Calculated properties

At the LDA level, InGaS3 (Cmc21) shows a strong-absorption onset (α = 10 μm⁻¹) of 2.699 eV, a power reflection coefficient at 589 nm of 27.84 %, a refractive index at 589 nm of 3.226, an optical constant k at λ = 589 nm of 0.153, a refractive index at 193 nm of 2.438 and an optical constant k at λ = 193 nm of 2.242.